Computed values

| Crystal | Space group | System | Theory | Remark | Result |
|---|---|---|---|---|---|
| orthorhombic In₂GaAs₂Sb | Pmm2, No. 25 | neutral As monovacancy (site 3 of 4), 24-atom cell | HSE06 hybrid DFT | - | calculated gap between filled and empty levels 0.000 eV |
| karrooite (magnesium dititanate) | Cmcm, No. 63 | Mg-site Ir, 1 in 6 | HSE06 hybrid DFT | - | calculated gap between filled and empty levels 0.000 eV |
| rhombohedral La₂CoAlO₆ | R-3, No. 148 | Co-site Zn, 1 in 4 | HSE06 hybrid DFT | - | calculated gap between filled and empty levels 0.000 eV; net spin moment of the cell 1 μB; largest spin moment on one atom 0.057 μB |
| PbSnSe2 | R-3m | Cl substituting for Se (next to 6 Pb), 1 in 16 | HSE06 hybrid DFT | - | calculated gap between filled and empty levels 0.000 eV |
| clinopyroxene CaZnGe₂O₆ | - | Ge-site Ga, 1 in 8 | DD-RSH-CAM | - | calculated gap between filled and empty levels 3.502 eV; net spin moment of the cell 1 μB; largest spin moment on one atom 0.803 μB |
| triclinic In₄AlP₂As₃ | P1, No. 1 | neutral Al antisite on the As site (next to 2 Al and 2 In), 30-atom cell | r2SCAN meta-GGA | - | calculated gap between filled and empty levels 0.000 eV |
| rhombohedral NaRhSe₂ | R-3m, No. 166 | neutral Rh antisite on the Se site, 28-atom cell | HSE06 hybrid DFT | - | calculated gap between filled and empty levels 1.547 eV; net spin moment of the cell 1 μB; largest spin moment on one atom 0.917 μB |
| orthorhombic MgVO₃ | Cmcm, No. 63 | - | HSE06 hybrid DFT | - | calculated gap between filled and empty levels 4.044 eV; largest spin moment on one atom 0.784 μB |
| Ba2IrZnO6 | Fm-3m | S substituting for O, 16.7% S | optB88-vdW | not the ground state | calculated gap between filled and empty levels 0.000 eV |
| tetragonal Cs₃CoCl₅ | I4/mcm, No. 140 | neutral Cl self-interstitial, 36-atom cell | HSE06 hybrid DFT | - | calculated gap between filled and empty levels 1.460 eV; net spin moment of the cell 13 μB; largest spin moment on one atom 3.028 μB |
| orthorhombic K₂AuAgO₄ | Amm2, No. 38 | neutral Au monovacancy, 32-atom cell | PBEsol+D3(BJ) | - | calculated gap between filled and empty levels 0.000 eV |
| triclinic Ag₄Hg₃Sn₂Se₉ | P1, No. 1 | Hg-site Au (site 1 of 3), 1 in 6 | SOGGA | - | calculated gap between filled and empty levels 0.000 eV |